Calculated properties

r2SCAN predicts that a (010)-oriented surface of gadolinium pyrogermanate (Gd2Ge2O7) (C2/m) (outermost layer Gd, subsurface 2 O) has an outward relaxation of surface Gd atoms relative to the slab center of -0.25 Å. r2SCAN+rVV10 gives a (20-1)-oriented surface of Bi2Ba2O2Se3 (C2/m) (outermost layer Se, subsurface Bi) an outward relaxation of surface Se atoms relative to the slab center of -0.13 Å. r2SCAN predicts that a (0001)-oriented surface of Zn2Cu2Eu3P4 (P-3m1) (outermost layer Zn, subsurface P) has an outward relaxation of surface Zn atoms relative to the slab center of -0.21 Å. r2SCAN+rVV10 gives a (001)-oriented surface of SrSb2 (P21/m) (outermost layer Sb, subsurface Sr) an outward relaxation of surface Sb atoms relative to the slab center of -0.44 Å. r2SCAN predicts that a (210)-oriented surface of scandium monocarbide (ScC) (Pnma) (outermost layer C, subsurface Sc) has an outward relaxation of surface C atoms relative to the slab center of -0.47 Å. r2SCAN gives the (100) surface of orthorhombic MgGeN2 (Pna21) (ending in N over MgGeN) an outward relaxation of surface N atoms relative to the slab center of -0.02 Å. r2SCAN predicts that a (10-10)-oriented surface of GaV2C MAX phase (outermost layer a half-occupied layer of C, subsurface V2Ga) has an outward relaxation of surface C atoms relative to the slab center of -0.14 Å. r2SCAN gives a (100)-oriented surface of CaBiO5P (P-1) (outermost layer BiO2, subsurface O) an outward relaxation of surface O atoms relative to the slab center of -0.06 Å and an outward relaxation of surface Bi atoms relative to the slab center of -0.14 Å.